First-principles data

r2SCAN gives the (10-10) face of TiPt2Ga (space group P6_3/mmc) (d_slab = 3.6 Å) a surface formation energy of 2.32 J/m².
MACE-MPA-0 (machine-learned potential) predicts that the (311) surface of L12 Pt3In (space group Pm-3m) (7.2 Å film) has a surface formation energy of 1.59 J/m².
PBEsol gives the (100) surface of Ta5Mo4 (space group I4/mmm) (4.8 Å film) a surface formation energy of 3.67 J/m².
HISS predicts that the (10-10) surface of LiYCu2P2 (space group P-3m1) (13.6 Å film) (remark: doubtful: it includes the strain energy of another functional's geometry) has a surface formation energy of 1.57 J/m².
PET-OMAD-S (machine-learned potential) predicts that the (10-10) face of MoPd5 (space group P-62m) (d_slab = 12.4 Å) has a surface formation energy of 1.94 J/m².
r2SCAN predicts that the (110) face of Fe5Pt3Pd2 (space group P4/mmm) (d_slab = 7.6 Å) has a surface formation energy of 2.15 J/m².
r2SCAN gives the (100) face of silver thioarsenate (space group Pmn2_1) (d_slab = 11.6 Å) a surface formation energy of 0.32 J/m².
LDA predicts that the (101) surface of TaRh (space group P4/mmm) (9.1 Å film) (remark: doubtful: it includes the strain energy of another functional's geometry) has a surface formation energy of 2.83 J/m².